DFT results

r²SCAN+rVV10 shifted to the HSE06 gap predicts that Rb<sub>2</sub>AuSb in Cmcm, No. 63 has a computed onset above band gap of 0.41 eV, an onset of direct absorption at 10 per μm of 2.32 eV, a direct absorption at 589 nm of 1.2 per μm and an efficiency of an ideal solar cell 0.5 μm thick by direct absorption of 21.1 %.

r²SCAN shifted to the HSE06 gap predicts that K<sub>2</sub>Na<sub>2</sub>NpO<sub>4</sub> in C2/m, No. 12 has a computed onset above band gap of 0.47 eV, an onset of direct absorption at 10 per μm of 4.13 eV, a direct absorption at 589 nm of 0.57 per μm and an efficiency of an ideal solar cell 0.5 μm thick by direct absorption of 13.8 %.

r²SCAN+rVV10 shifted to the HSE06 gap gives LiSr<sub>2</sub>YTe<sub>4</sub> in P2/m, No. 10 a computed onset above band gap of 1.14 eV, an onset of direct absorption at 10 per μm of 2.87 eV, a direct absorption at 589 nm of 0.30 per μm and an efficiency of an ideal solar cell 0.5 μm thick by direct absorption of 9.8 %.

r²SCAN shifted to the HSE06 gap + SOC predicts that Ba2CdBiSb in Cmc21 has a computed onset above band gap of 0.18 eV, an onset of direct absorption at 10 per μm of 1.65 eV, a direct absorption at 589 nm of 28 per μm and an efficiency of an ideal solar cell 0.5 μm thick by direct absorption of 13.6 %.

r²SCAN+rVV10 shifted to the HSE06 gap gives Ba<sub>2</sub>GdInSe<sub>5</sub> in Cmc2<sub>1</sub>, No. 36 a computed onset above band gap of 0.13 eV, an onset of direct absorption at 10 per μm of 3.35 eV, a direct absorption at 589 nm of 0.59 per μm and an efficiency of an ideal solar cell 0.5 μm thick by direct absorption of 18.6 %.

r²SCAN shifted to the HSE06 gap gives Li2SnS3 in C2/c a computed onset above band gap of 0.44 eV, an onset of direct absorption at 10 per μm of 3.31 eV, a direct absorption at 589 nm of 0.00 per μm and an efficiency of an ideal solar cell 0.5 μm thick by direct absorption of 7.7 %.

r²SCAN+rVV10 shifted to the HSE06 gap gives FrLiZnTe<sub>2</sub> in I-4m2, No. 119 a computed onset above band gap of 0.09 eV, an onset of direct absorption at 10 per μm of 3.12 eV, a direct absorption at 589 nm of 0.00 per μm and an efficiency of an ideal solar cell 0.5 μm thick by direct absorption of 14.4 %.

r²SCAN shifted to the HSE06 gap predicts that Sr<sub>6</sub>Pt(CN<sub>2</sub>)<sub>2</sub>N<sub>3</sub> in P2<sub>1</sub>2<sub>1</sub>2, No. 18 has a computed onset above band gap of 0.06 eV, an onset of direct absorption at 10 per μm of 1.12 eV, a direct absorption at 589 nm of 3.4 per μm and an efficiency of an ideal solar cell 0.5 μm thick by direct absorption of 19.9 %.